Computed values

formula; symmetry; functional; max. atomic spin moment ms [μ_B]
AlFeLa₂O₆; R3̄, #148; GGA-PBEsol; 0.879